First-principles data

When the (101) surface of Ba17GaCr12S36 (P1) is calculated with DFT (r2SCAN) (remark: may be polar), the surface energy is 0.7 J/m2.